Computed values

| Formula | Symmetry | Theory | Result |
|---|---|---|---|
| Sr₆Bi₂PN | P2₁/c | r2SCAN+rVV10 | slope of E_g versus pressure 66.2 meV/GPa; calculated ∂E_g/∂(ln V) -2.68 eV; calculated rate of change of the minimum vertical gap with the natural logarithm of volume -2.68 eV; modulus of hydrostatic compression 40.5 GPa |
| BaHfSeS₂ | P4/mmm | HSE06 | calculated lowest direct bandgap 1.57 eV; calculated band gap with SOC 1.12 eV; calculated spin-orbit-corrected direct band-gap energy 1.41 eV |
| La₂Sc₄Sn₃O₂ | I4/mmm | r2SCAN | volume-specific absorption cross-section σ_abs/V of a small sphere in H₂O (400–700 nm) 15 μm²/μm³; volume-specific absorption cross-section σ_abs/V of a small sphere in H₂O (700–1350 nm) 6.2 μm²/μm³ |
| CoAgZn₂ | P4/mmm | r2SCAN | zz component of the Co electric-field-gradient tensor in its principal axis system 5.01 ×10²¹ V/m²; electric field gradient asymmetry η at the cobalt nucleus 0.00; Co NQCC (absolute value) 50.8 MHz; Co NQR frequency ν_NQR (highest line) 10.9 MHz; zz component of the Ag electric-field-gradient tensor in its principal axis system -2.54 ×10²¹ V/m²; electric field gradient asymmetry η at the silver nucleus 0.00 |